First-principles data

According to ωB97M-V//ωB97X-D3(BJ), the gas-phase dissociation HfMeF⁻ → HfF + CH3⁻ (remark: not checked against measurements) has a dissociation energy at 0 K of 3.37 eV.
According to r²SCAN+rVV10//rev-vdW-DF2, the reaction CO* → C* + O* on Mo(110) precovered with 10.7 O per nm² (1.12 nm² cell) (remark: the same calculation in rev-vdW-DF2 missed its lab check on clean surfaces' barriers; the layer has a lower arrangement that the search missed; the layer rearranges into a higher form than its reference, and a lower one may exist; any barrier to entering the layer is left out) has a transition-state energy referenced to the vapour-phase reactant of -0.69 eV.
At the HSE06 ΔSCF level, a Si atom (bonded to 2 O at 1.59 to 1.62 Å and 2 N at 1.73 Å; bonded to the added O; 3.5 Å into the amorphous Si2N2O from the interface) at a Si dangling bond (backed by two N and one O) with added OH (charge 0; 3.9 Å into the amorphous Si2N2O from the interface) in a stack of Si₂N₂O/Si(001) (remark: atoms' shifts narrowly missed their lab check; one small model of the interface; the frozen core made Si's shifts 12% too large in test molecules) shows a Si 2p core-level shift (CLS) referenced to the same atom in the defect-free cell of 0.24 eV.
At the r²SCAN on r²SCAN+rVV10 geometries level, one H2O molecule in amorphous SiBCN containing 8 atomic percent hydrogen (modeled as Si₂₈B₂₄N₅₄C₈H₁₀) (migration bottleneck in a single cell, within a ring of 3 Si, 4 B, 1 C and 6 N, nearest atom of the unperturbed glass 1.63 Å from the center, H–N the shortest contact at 1.64 Å) (remark: not checked against measurements; the glass is a bond-switching model; for the intact gas, which may also react with the glass) shows an energy barrier for permeation from the gas phase to the highest saddle point on the most favourable path through the glass of 1.01 eV and a percolation barrier for diffusion through the glass, measured from the deepest site of 1.54 eV.
According to r2SCAN, the 24 Zn atoms in amorphous InGaZnO4 of low density (4.75 g/cm³) (defect-free, quenched sample 6) (remark: not checked against measurements; a learned potential made the glass) has a width (standard deviation) of the distribution of initial-state 1s shifts over zinc atoms of 0.47 eV, a most negative Zn 1s core-level binding-energy shift from the average (initial-state approximation) of -0.84 eV and a largest positive deviation of the initial-state Zn 1s core-electron binding energy (CEBE) from its mean over the atoms of 1.15 eV.
According to HSE06-D3(BJ)//r²SCAN+rVV10 with a CCSD(T) cluster correction, the etch step (*Si)(*SiH)2SiH + HCl(g) → (*Si)(*SiH)2SiCl + H2(g) (HCl replacing H) on H-terminated Si(110) (one H per surface Si atom) (1.25 nm² supercell) (remark: r2SCAN+rVV10 missed its lab check on barriers; includes a rearrangement after desorption) has an overall Ea (max. rise from any state to a later one, incl. desorption) of 1.66 eV.
At the ωB97M-V//r²SCAN+rVV10 level, the reaction Zr(OCH3)3* + F* + Si(CH3)3(OCH3)(g) → Zr(OCH3)4* + SiF(CH3)3(g) at a top Zr atom (originally bonded to 6 F) on (100)-oriented β-ZrF₄ surface (surface unit cell of 1.54 nm²) (remark: not checked against measurements; a state may be metastable) shows a reaction energy of the ligand uptake step of 0.01 eV.
At the scalar-relativistic r²SCAN level, a neutral S atom interacting with a neutral Ge atom in vacuum (Φ = V/VC, with VC the bare-nucleus Coulomb repulsion, lowest electronic state found) (remark: not checked against measurements) shows a φ(r = 1.8 Å) of -0.00120.
According to HSE06 on r²SCAN+rVV10 geometries, monolayer GaS on a polar monolayer of CuInP2S6 (√3×√3 on 1×1 cells, rotated by 30°, the polar layer strained to fit, the polar layer's dipole away from GaS, which lies on its side without the Cu) (remark: not checked against measurements) has a valence band maximum relative to the vacuum above (at 0.47 of the way from Γ to M in the supercell's folded zone) of -6.734 eV, a layer-projected weight of the valence band maximum (VBM) on layer 1 from the bottom of 7 %, a layer-projected weight of the valence band maximum (VBM) on layer 2 from the bottom of 93 %, a conduction band minimum at the supercell Γ point relative to the vacuum level above of -4.472 eV, a CBM weight on layer 1 from the bottom of 98 % and a CBM weight on layer 2 from the bottom of 2 %.
According to PBE0-D3(BJ), the gas-phase reaction In(dmp) → In + dmp (dmp: 3-dimethylaminopropyl) has an In-C bond length to the leaving ligand in the reactant of 2.276 Å, an In-N bond length to the leaving ligand in the reactant of 2.573 Å, a total bond order to the leaving ligand (Wiberg-Mayer analysis) of 1.10, a QTAIM charge of the leaving ligand in the reactant of -0.47 e and a ΔE_elec for dissociation into unrelaxed fragments of 298 kJ/mol.
According to PBE0-D3(BJ)//ωB97X-D3(BJ), the gas-phase ion-pair formation e⁻ + Ru(allyl)Br → Ru(allyl)⁺ + Br⁻ + e⁻ (remark: not checked against measurements) has a minimum energy thermochemically required for the reaction at 0 K of 6.92 eV.
At the r²SCAN with semicore states level, an O atom (bonded to 3 In and 1 Zn at 2.04 to 2.18 Å) in amorphous In-Zn oxide (In:Zn = 5:1) (defect-free, quenched sample 1) (remark: such values missed their lab check; a learned potential made the glass; the sign means little, as η is near 1) shows an electric quadrupole coupling constant C_Q of the O-17 nucleus of 0.92 MHz.
At the rev-vdW-DF2 level, H₂S adsorbed on the bare W₂N(001) surface (tetragonal, β-Mo₂N structure) (molecular adsorption, coverage 0.68 nm⁻²) (remark: the clean slab may have lower forms; the surface is metastable, as it has a lower form; at best metastable, as a reacted form is lower in r2SCAN+rVV10; a bond of the surface opens) shows a shortest S(adsorbate)-W(surface) bond length of 2.54 Å.
According to PBEsol, La-doped layered hexagonal GaN (8.33% of cation sites, layers held flat) (in-plane lattice fixed to that of wurtzite (0001) at -3% biaxial strain, one Ga₄₄La₄N₄₈ special quasirandom structure) (remark: not checked against measurements) has a lattice parameter a of 3.155 Å and a c-axis length of 6.034 Å.
At the r²SCAN ΔSCF on HSE06 geometries level, an O atom (bonded to 2 Si at 1.61 to 1.65 Å with an angle of 148°; 2.2 Å from the defect's centre; 1.1 Å into the amorphous SiO2 from the Si0.75Ge0.25/SiO2 interface at the channel's upper face) at an O vacancy (charge 0; at the Si0.75Ge0.25/SiO2 interface at the channel's upper face) in a stack of HfO₂/SiO₂ on (001) Si₀.₇₅Ge₀.₂₅ coherently strained to silicon (remark: atoms' shifts narrowly missed their lab check; one small model of the interface; the alloy is an ordered stand-in) shows an O 1s XPS chemical shift from the mean line inside the amorphous SiO₂ on the top face of the channel in the defect-free stack of -0.62 eV.
At the PBEsol on r²SCAN+rVV10 geometries level, a free-standing (111) slab of cubic (Fm-3m) HfO₂ with 3 cation layers (pristine surface, fixed symmetry) (remark: not checked against measurements) shows a ΔE_bulk of the parent phase relative to the m-phase (P21/c) of 203.4 meV per cation.